r2SCAN+rVV10 run on low-cristobalite SiO₂(101) (single-silanol coverage: 4.9 nm⁻²), band of the antisymmetric deformation of CH3 bonded to C (mixed with the scissor of CH2 bonded to C and N; 4 modes per cell) at the reacting site after the step O-H* + SiMe3(NEt2) → O-SiMe2(NEt2)* + CH4, 1.6 nm² surface cell (remark: such values missed their lab check in r2SCAN+rVV10; the product may have lower forms) finished: lowest harmonic frequency in the band = 1473 1/cm, ω_harm (highest mode of the band) = 1487 1/cm, ω_harm for an E-field along the surface normal = 1476 1/cm, ν̃_harm for in-plane polarised light = 1481 1/cm
r2SCAN+rVV10 run on (110)-oriented silicon with hydrogen surface termination outside the reaction site, band of the bend of SiH bonded to Ge and two Si (2 modes per cell) beside the reacting site before the step Si2H6(g) → Si2H5* + H* (at two bonded surface atoms (bare Si and bare Ge)), 1.3 nm² surface cell finished: lowest harmonic frequency in the band = 615 1/cm, ω_harm (highest mode of the band) = 636 1/cm
r2SCAN+rVV10 run on clean Mo(110) surface, band of the umbrella of CH3 bonded to Mo and Si (mixed with the antisymmetric deformation of CH3 bonded to Mo and Si; 3 modes per cell) at the reacting site after the step SiHMe3 → SiMe3* + H*, 1.1 nm² surface cell (remark: such values missed their lab check in r2SCAN+rVV10; the product may have lower forms) finished: lowest harmonic frequency in the band = 1310 1/cm, ω_harm (highest mode of the band) = 1343 1/cm